EAM (force field) gives monoclinic CoCu₂Ni (C2/m) a max. Γ phonon freq. (computed cell) of 304.1 1/cm and an energy of mixing ΔE_mix (reference states: CoNi₃ and CoCu₃, both in space group R-3m) of 14.30 meV atom⁻¹. AM05 gives orthorhombic O₈Sn₂TiV (Immm) a magnetization M of 0.1 μB/atom. PET-OMAD-S (machine-learned potential) gives orthorhombic Au₈HfZr₃ (Immm) an incompressibility of 156 GPa. r2SCAN+rVV10 predicts that trigonal zinc diphosphide (ZnP₂) (P-3m1) has a formation energy of 0.1 eV atom⁻¹. In experiments on ZnP2 (phase not stated), the formation enthalpy is -24.3 kcal/mol (298 K).